Simulation summary

Within GGA-PBE, LiSc4Mg5 [P4/mmm, tetragonal] is found to have a net moment of 0.00 μB/atom.
Within r2SCAN+rVV10, Cs3Sn3Bi [R3m, rhombohedral] is found to have a net moment of 0.00 μB/atom.
Tl3MnFeS4 [P1, triclinic] was studied in r²SCAN, where its net moment equals 0.00 μB/atom.
Within GGA-PBE, Cs6CaP2Te [R-3m, rhombohedral] is found to have a net moment of 0.00 μB/atom.
Within r²SCAN, CrH3TeO6 [R3] is found to have a net moment of 0.27 μB/atom.
RaPbO3 [Imma] was studied in r²SCAN, where its net moment equals 0.00 μB/atom.
Within r²SCAN, Li2PdCr2O8 [P-1, triclinic] is found to have a net moment of 0.00 μB/atom.
MgB7 [Imma] was studied in r2SCAN+rVV10, where its net moment equals 0.00 μB/atom.
NaTl3Cl4 [I-43m, cubic] was studied in r2SCAN+rVV10, where its net moment equals 0.00 μB/atom.
Within HSE, yttrium sulfide [Pnma, orthorhombic] is found to have a net moment of 0.00 μB/atom.
Within r²SCAN, VMo3Ni2B4 [Pmm2, orthorhombic] is found to have a net moment of 0.00 μB/atom.
ZrNb2O6 [P42/mnm] was studied in GGA-PBE, where its net moment equals 0.00 μB/atom.
Within HSE, RbLiO [Pnma] is found to have a net moment of 0.00 μB/atom.
Within r²SCAN, Lu3OsC4 [Immm, orthorhombic] is found to have a net moment of 0.00 μB/atom.
Within r²SCAN, YZr5C2N [P3m1] is found to have a net moment of 0.00 μB/atom.
Within r2SCAN+rVV10, Mg3SbAs [I2_12_12_1, orthorhombic] is found to have a net moment of 0.00 μB/atom.
Within r²SCAN, BaAlSbO [P63mc] is found to have a net moment of 0.00 μB/atom.
Ag3TaTe4 [P-43m, cubic] was studied in HSE, where its net moment equals 0.00 μB/atom.
Li3BO3 [P2/c] was studied in r2SCAN+rVV10, where its net moment equals 0.00 μB/atom.
Ba2LuBiO6 [C2/m] was studied in r²SCAN, where its net moment equals 0.00 μB/atom.
Within r2SCAN+U+rVV10, AlMoBr8 [Cmcm, orthorhombic] (remark: the magnetic order is undecided) is found to have a net moment of 0.00 μB/atom.
Mn6PtGe [I422, tetragonal] was studied in r²SCAN, where its net moment equals 0.00 μB/atom.
Gd2CTe [P6_3/mmc, hexagonal] was studied in r²SCAN, where its net moment equals 0.00 μB/atom.
Within r2SCAN+rVV10, CsCu3S4 [P6/mmm, hexagonal] (remark: the magnetic order is undecided) is found to have a net moment of 0.00 μB/atom.
Within r²SCAN, SrCa2Hf3N6 [C2/m, monoclinic] is found to have a net moment of 0.00 μB/atom.
Within r2SCAN+U, NaFe2F6 [P321] (remark: the magnetic order is undecided) is found to have a net moment of 0.11 μB/atom.
Within r2SCAN+rVV10, RbBeP [P2_1/m, monoclinic] is found to have a net moment of 0.00 μB/atom.
rhombohedral CsGeCl3 [R3m] was studied in HSEsol, where its net moment equals 0.00 μB/atom.
Au2In3Sb [Cmmm, orthorhombic] was studied in r²SCAN, where its net moment equals 0.00 μB/atom.
Pb5Ta2O8I4 [P1, triclinic] was studied in r²SCAN, where its net moment equals 0.00 μB/atom.
Within r²SCAN, Na3AuO2 [Fmmm] is found to have a net moment of 0.00 μB/atom.
BaCS3 [Pnma] was studied in r2SCAN+rVV10, where its net moment equals 0.00 μB/atom.